Simulation summary

When XeF$_2$ (xenon difluoride) (I4/mmm, no. 139) is calculated with HSE06+D3, the average volume per atom is 23.0 Å^3/atom.
When Sc2C (Fd-3m) is calculated with r2SCAN meta-GGA, the formation energy from the elements is -0.64 eV atom⁻¹.